{"formula": "Rb2LiAlP2", "sg": "Ibam, No. 72", "xc": "r²SCAN+rVV10", "average QTAIM charge of Rb [e]": 0.73, "average QTAIM charge of Li [e]": 0.87, "average QTAIM charge of Al [e]": 2.11, "average QTAIM charge of P [e]": -2.22}
{"formula": "Zr4Nb2C3P3", "sg": "C2/c, No. 15", "xc": "DFT (r2SCAN)", "average QTAIM charge of Zr [e]": 1.83, "average QTAIM charge of Nb [e]": 1.57, "average QTAIM charge of C [e]": -2.02, "average QTAIM charge of P [e]": -1.46}
{"formula": "Ag2Te3", "sg": "R-3m", "xc": "r²SCAN+rVV10", "average QTAIM charge of Ag [e]": 0.13, "average QTAIM charge of Te [e]": -0.09}
{"formula": "FePd6Au2", "sg": "C2/m, No. 12", "xc": "DFT (r2SCAN)", "average QTAIM charge of Fe [e]": 0.93, "average QTAIM charge of Pd [e]": -0.06, "average QTAIM charge of Au [e]": -0.29}